First-principles data

crystal & space group & system & theory & remark & result \\
\hline
gaseous PtHMe(cod) & - & name: (1,5-cyclooctadiene)hydrido(methyl)platinum & ωB97M-V//ωB97X-D3(BJ) & not checked against measurements; the ion is at best metastable & VDE of the anion 0.20 eV \\
Al3Ir & P63/mmc & - & PBEsol + non-self-consistent spin-orbit coupling on rescaled r²SCAN geometries & not checked against measurements & area-normalized bulk ballistic conductance G_bal/A along [1-210] at 300 K 0.267 ×10¹⁵ S/m² \\
diamond-cubic Ge & Fd-3m & interstitial C, at the measured lattice, charge +1, spin 1/2, about C2v symmetry & PBEsol on HSE06 geometries & - & combined contribution of all carbon atoms to the net spin magnetisation 0.51 electrons; combined contribution of all germanium atoms to the net spin magnetisation 0.49 electrons \\
solid-phase Au(PCl3)Cl & - & molecular crystal, space group P21/c, Z = 4 in the primitive cell & PBE0-D4//rev-vdW-DF2 & the same calculation in rev-vdW-DF2 missed its lab check on differences between like compounds & ΔE_sub (static, no vibrations) 103.9 kJ mol⁻¹; molar sublimation enthalpy Δ_subH_m(298 K) 99.1 kJ mol⁻¹; static sublimation energy (D4 dispersion term only) 94.9 kJ mol⁻¹ \\
TiSi & Pnma & free-standing [100] NW (diameter 1.02 nm), 36-atom Ti18Si18 repeat unit & r2SCAN & - & fraction of bulk bonds broken in the ideal cut (bond cutoff 3.08 Å) 24 %; share of atoms with fewer nearest neighbours than in the bulk (ideal cut) 67 % \\
MoF6 adsorbed on bare TiN(111), ending in Ti & - & coverage 1.08 per nm², intact & r²SCAN+rVV10 & the slab's magnetism is unchecked; the slab's magnetism is probably much exaggerated; at best metastable, as a reacted form is lower in r2SCAN+rVV10 & net Bader charge of the adsorbate -1.60 e; adsorption-induced work function change 1.12 eV; unsigned net spin moment of the adsorbate by Hirshfeld population analysis 2.12 μ_B \\
Mn substituted on the Al sublattice at the Al-terminated θ-CuAl2(001) ‖ O-terminated α-quartz SiO2(0001) coincidence interface & - & one impurity atom per 1.08 nm², near-coincidence match of 3:5 surface cells, in-plane rotation 15°, misfit accommodated by straining SiO2 3.5% and -0.4% & r2SCAN & not checked against measurements; an idealized interface, with no sites tried inside the SiO2; the partner has distorted & impurity segregation energy at the most favourable site with respect to a substitutional lattice site in bulk CuAl2 (negative = exothermic) -0.11 eV \\
amorphous Ga-Zn oxide (Ga:Zn = 1:2) & - & O atom (bonded to 1 Ga and 2 Zn; 3.81 Å from the defect) at an O vacancy (charge +2; the missing O was bonded to 1 Ga and 2 Zn; nearest metals Zn at 1.8 Å, Ga at 1.9 Å, Zn at 2.2 Å, Ga at 3.1 Å and Zn at 3.4 Å) & HSE06 on r²SCAN geometries & such values missed their lab check; a learned potential made the glass; includes a lasting rearrangement of the glass & NQCC C_Q for ¹⁷O 4.98 MHz \\
one H2 molecule on free-standing graphene with a divacancy whose 4 rim atoms each carry one H & - & - & RPBE-D3(0) on r²SCAN+rVV10 geometries & r2SCAN+rVV10 missed its lab check on the few such cases measured; partly strain, at r2SCAN+rVV10's lattice constant & transition-state energy ETS for crossing the membrane, relative to the free gas 2.31 eV; translocation barrier measured from the physisorption minimum 2.39 eV \\
gaseous AlF2(NH2) & - & name: amidodifluoroaluminium & binary-encounter-Bethe (BEB) theory on G0W0 levels//ωB97X-D3(BJ) & not checked against measurements & position of the maximum in the electron ionisation cross-section 94 eV \\
shorted metal-ferroelectric-metal structure of Pca2_1 HfO2(001) with W(110) as top and bottom electrodes & - & 8 cation planes thick, bcc W strained to fit the film, abrupt single-domain model, polarization counted from cubic fluorite, with 1/2 O removed and 1/2 N added for each outermost cation at its top interface, polarized away from the top interface & PBEsol with a finer k-mesh on r²SCAN+rVV10 geometries & not checked against measurements; includes any change in the interface's reconstruction & energy change from the stoichiometric interface (relative to O2 and N2 at 0 K, uncorrected) 1.88 eV per O replaced \\
the reaction SiH2Cl2* → SiH2Cl* + Cl* on Co/Si-terminated CoSi(100) precovered with 0.6 iPr-dad per nm² & - & 1.56 nm² cell, iPr-dad: 1,4-diisopropyl-1,4-diazabutadiene & harmonic transition-state theory on r²SCAN+rVV10//rev-vdW-DF2 & the same calculation in rev-vdW-DF2 missed its lab check on clean surfaces' barriers; the energy of spin polarization is rev-vdW-DF2's; an adsorbed state may be short-lived; the barrier may be far too high, as the path may not begin at the reactant's lowest pose; the slab's lower magnetic state isn't used & base-10 logarithm of the forward reaction rate constant in s⁻¹ at 200 °C 7.6; base-10 logarithm of the forward reaction rate constant in s⁻¹ at 300 °C 8.5; base-10 logarithm of the forward reaction rate constant in s⁻¹ at 400 °C 9.1 \\
elementary step CH3CH2OH(ads) → CH3CHOH(ads) + H(ads) on Mo(110) at a toluene precoverage of 1.1 nm⁻² & - & A = 1.75 nm² & harmonic transition-state theory on r²SCAN+rVV10//rev-vdW-DF2 & the same calculation in rev-vdW-DF2 missed its lab check on clean surfaces' barriers; any barrier to entering the layer is left out & common logarithm of the reaction probability per surface collision from the gas phase at 300 °C, layer blocking not included -1.1 \\
S-site-doped 2H-WS2 (P63/mmc) with an atomic ratio N/(S + N) of 1% (3.7×10²⁰ cm⁻³) & - & bulk layered host at its undoped r2SCAN+rVV10 lattice constants, regularly spaced neutral dopants, without spin-orbit effects & r²SCAN on r²SCAN+rVV10 geometries & not checked against measurements & depth of the Fermi level below the VBM (pristine host, same hole density, compensating jellium) 0.268 eV \\
4H-SiC (11-20) surface with the remaining sites H-covered & - & reaction N2(g) → N2* (addition to dangling bonds; one N atom bonds to each site) at two top atoms that face each other across a trough (bare Si and bare C), surface supercell of 1.07 nm² & r²SCAN+rVV10 & one of the step's bonds has already formed & change in the pre-reaction adsorption energy on including ZPE 0.09 eV \\
Sb2Te3 & - & Te primary knock-on atom (PKA), tetradymite structure, primary knock-on with 6 Sb bonds, 140 atoms at 0 K, r2SCAN+rVV10 cell, initial momentum along [0.07 -1 0.93 0.13], 47° from the nearest bonded neighbour, 1.9 Å impact parameter on the Te atom 4.0 Å ahead, recoil energy 13.1 eV, single run & RPBE on r²SCAN geometries & not checked against measurements & highest potential energy of any trajectory frame, referenced to the ideal crystal 8.96 eV \\